With PET-MAD-S 1.6 (machine-learned potential), we obtain for HgPbSSe (space group R3m, rhombohedral) (remark: doubtful: it includes the strain energy of another functional's geometry) a ΔHf of -0.32 eV per atom.
Calculations on NiPdTi2Si2 (space group P2_1/m, monoclinic) with DFT (PBE) yield an average nearest-neighbor distance at the 4-coordinate Pd site of 2.472 Å.
Calculations on HfGeN2 (space group P4/mmm) with revPBE yield a N(E) within ~0.2 eV of EF of 0.353 states/eV per atom and a ⟨vF⟩ of 7.029 10⁵ m/s.
With DFT (PBEsol), we obtain for SnNbPb2O6 (space group P4/mmm, tetragonal) a cell volume per atom of 13.5 Å³ per atom.
With PBE+U, we obtain for Mn4CrB3O10 (space group Cm) a cell volume per atom of 10.6 Å³ per atom.
With r2SCAN meta-GGA, we obtain for GaBP2 (space group P-4m2, tetragonal) (using the InBP2 cell parameters) a lowest ω_opt(Γ) (< 0 if imaginary) of 183.3 cm⁻¹.
With DFT (PBEsol), we obtain for ordered Ge0.5Si0.5O2 (space group Cmmm, orthorhombic) (+1.6% uniaxial deformation along [100], cell otherwise fixed) a directionally averaged hole effective mass (harmonic mean) of 1.276 m0, an E_strained − E_unstrained of 3.397 meV atom⁻¹ and a uniaxial tensile stress (negative in compression) of 8.370 GPa.
Calculations on PbSi3O8 (space group Immm, orthorhombic) with DFT (PBE) (remark: doubtful: it includes the strain energy of another functional's geometry) yield a ΔHf of -1.96 eV per atom.